First-principles data

SiBr₃CH₃* → SiBr₂CH₃* + Br* step on ZrSi₂(021) with Si termination and axes c < a < b | rev-vdW-DF2 (remark: the saddle is mainly another motion than the bond's breaking) | transition-state Si–Br bond length for the bond being broken: 2.30 angstrom | ν‡ (magnitude of the imaginary frequency, fixed slab): 40 1/cm | Bader charge on the adsorbate in the transition state (net): -0.13 e | change in forward activation energy on including zero-point energy: -0.01 eV